Computed values

orthorhombic NbMoN₂ in Pmc2₁ / PBEsol / bulk modulus B_0 358 GPa
monoclinic TaPt₂S₃Se₃ in Cm / rVV10 / bulk modulus B_0 42 GPa
cubic TlRbHgTe in F4̄3m / WC / bulk modulus B_0 22 GPa
rhombohedral Ag₆N₂O₆SeS in R3 / PBEsol / bulk modulus B_0 47 GPa
calcite-type gallium orthoborate in R3̄c / PET-OMAD-S (machine-learned potential) / bulk modulus B_0 197 GPa
orthorhombic TaPt in Cmcm / PBEsol / bulk modulus B_0 258 GPa
Na2MnSnSTe3 in Cm / PET-OMat-S (machine-learned potential) / bulk modulus B_0 20 GPa
orthorhombic NbCrMo in Imma / HSE06 / bulk modulus B_0 246 GPa
Pd5In2Cu in I4/mmm / SevenNet-0 (machine-learned potential) / bulk modulus B_0 138 GPa
tetragonal CuAl₃As₂Se₂ in P4̄m2 / PBEsol / bulk modulus B_0 73 GPa
orthorhombic ZrNbWAl₉ in Fmm2 / PBEsol / bulk modulus B_0 132 GPa
cubic Cd₆HfO₈ in Fm3̄m / MACE-MPA-0 (machine-learned potential) / bulk modulus B_0 111 GPa